Computed values

Mg₂Si₂P₃As (space group C2, No. 5) was studied in QSGW, where its calculated energy band gap equals 2.17 eV.
SrCaMgPSb (space group Cmc2₁, No. 36) was studied in DFT (LDA), where its calculated energy band gap equals 0.72 eV.
Within hybrid DFT (HSE06), LaMn₂Ge₂N (space group Cmmm, No. 65) (+2% (001) biaxial strain, out-of-plane dimension fixed) is found to have a calculated energy band gap of 0.00 eV.
Rb₂PdAsP (space group P2₁/m, No. 11) was studied in hybrid DFT (HSE06) (remark: doubtful: the k-points may have missed a band edge, or a crossing of bands), where its calculated energy band gap equals 1.80 eV.
Sr₃As₂O₈ (space group R-3m, No. 166) was studied in rev-vdW-DF2, where its calculated energy band gap equals 3.91 eV.
Hf₃S₃SeTe₂ (space group P31m, No. 157) was studied in rVV10, where its calculated energy band gap equals 0.17 eV.
Within revTPSS, Ag₂CdGeS₂Se₂ (space group Fmm2, No. 42) (in the Ag₂CdSnS₂Se₂ lattice) is found to have a calculated energy band gap of 0.21 eV.
WAlO₄ (space group P2₁/c, No. 14) was studied in HSEsol (remark: doubtful: a missing or small moment may come from starting with too little spin, or none), where its calculated energy band gap equals 0.00 eV.
Within HISS, RuPt2Li (space group P4/mmm) is found to have a calculated energy band gap of 0.00 eV.
Y₂SSe₂ (space group R-3m, No. 166) was studied in DFT (LDA), where its calculated energy band gap equals 1.61 eV.
NiRhF6 (space group R-3) (+2.4% biaxial strain in the (0001) plane, other dimensions held) was studied in DFT (LDA), where its calculated energy band gap equals 0.00 eV.
Within HSE12s+SOC, V₃Mo₅ (space group P4/mmm, No. 123) (at 4 GPa) is found to have a calculated energy band gap of 0.00 eV.